Computed values

PBE run on MgHfN2 (I-42d), (110)-oriented surface, 6.9 Å slab finished: ionization energy = 3.82 eV
PBE run on zinc blende TiC, (110)-oriented surface, 10.0 Å slab finished: ionization energy = 3.58 eV
LDA run on InB2N3, neutral nitrogen-site vacancy (V_N) in a sheet, 24-atom supercell (remark: doubtful) finished: ionization energy = 4.23 eV
PBEsol run on AlN (F-43m), (110) surface, 6.2 Å film finished: ionization energy = 5.81 eV [expt.: AlN (P63mc): ionisation energy = 9.5 eV (air-exposed epitaxial film, unchanged after sputter and anneal, synchrotron ARUPS)]
rev-vdW-DF2 run on Sb2Se2Te (R3m), sheet, 3 layers (remark: doubtful) finished: ionization energy = 5.67 eV
PBE+D3 run on beta-NaFeO2-type LiInSe2, (010)-oriented surface, 4.3 Å slab finished: ionization energy = 6.15 eV
rev-vdW-DF2 run on SnPb3O4 (I4mm), two-dimensional (2D) nanosheet, layer count 1 (remark: doubtful) finished: ionization energy = 5.15 eV
PBEsol run on GaAl2N3 (Imm2), (010)-oriented surface, 18.7 Å slab finished: ionization energy = 5.69 eV
LDA run on SbGaSe2Te, sheet (remark: doubtful) finished: ionization energy = 4.62 eV
PBEsol run on GaAlPSb (R3m), (11-20) surface, 4.1 Å film finished: ionization energy = 5.41 eV
PBEsol run on Hg2SSe (P3m1), (11-20)-oriented surface, 4.3 Å slab finished: ionization energy = 5.54 eV
WC run on InGaO3 (R-3), (0001)-oriented surface, 14.3 Å slab finished: ionization energy = 6.15 eV
PBEsol run on GaBN2 (P3m1), (11-20)-oriented surface, 4.3 Å slab finished: ionization energy = 5.23 eV
PBE+D3(BJ) run on SnPtS2Se2 (Pm), sheet, 1 layer (remark: doubtful) finished: ionization energy = 5.82 eV
revPBE run on InGaAlAs3 (P3m1), (11-20)-oriented surface, 10.3 Å slab finished: ionization energy = 4.85 eV
HSE06 run on MgCdZn2S4 (Cm), (010)-oriented surface, 7.8 Å slab finished: ionization energy = 6.91 eV
BLYP run on ferroelectric NaNO2, (010)-oriented surface, 13.5 Å slab finished: ionization energy = 5.90 eV
PBE run on rutile SnO2, (100)-oriented surface, 12.1 Å slab finished: ionization energy = 7.98 eV [expt.: SnO2 (P42/mnm): ionisation energy = 7.9 eV (valence band maximum relative to vacuum)]
PBEsol run on BiPO4 (Cmcm), (001)-oriented surface, 7.2 Å slab finished: ionization energy = 7.23 eV
PBE run on MgCdS2 (P3m1), (11-20)-oriented surface, 6.2 Å slab finished: ionization energy = 6.21 eV
PBEsol run on TaVO5 (Pmn2_1), (100)-oriented surface, 7.5 Å slab finished: ionization energy = 7.02 eV
PBE run on GeSiO4 (C222_1), (110)-oriented surface, 10.2 Å slab finished: ionization energy = 8.33 eV
LDA run on Al2Si2O7, (001) surface slab, slab thickness of about 9 Å, surface indexed in the ordered cell finished: ionization energy = 7.26 eV
r2SCAN run on o-HfO2 (Pca2_1), (100)-oriented surface, 7.8 Å slab (remark: doubtful: a label or description may not fit the structure that was computed) finished: ionization energy = 7.55 eV
PBE run on 4H-SiC (P63mc), (10-10) surface, 5.4 Å film, hydrogen-capped finished: ionization energy = 5.11 eV
HSEsol run on PbSnSeTe (R3m), (11-20) surface, 8.7 Å film finished: ionization energy = 4.90 eV
LDA run on TiSnS4 (Imma), (110)-oriented surface, 10.0 Å slab finished: ionization energy = 6.23 eV
PBE run on W2MoS3Se3, two-dimensional (2D) nanosheet (remark: doubtful) finished: ionization energy = 5.28 eV
r2SCAN run on HfSi2C3 (Cmc2_1), (110)-oriented surface, 5.0 Å slab finished: ionization energy = 3.73 eV
PBEsol run on A-type Y2O3, (11-20)-oriented surface, 7.3 Å slab finished: ionization energy = 4.39 eV
PBEsol run on SnPbSSe (P3m1), (11-20) surface, 6.1 Å film (remark: doubtful: the cells may differ in a second way, such as a distortion that only some of them made, so their differences needn't come from the stated change) finished: ionization energy = 4.87 eV
PBE run on CuInO2 (R3m), (11-20)-oriented surface, 5.2 Å slab finished: ionization energy = 4.53 eV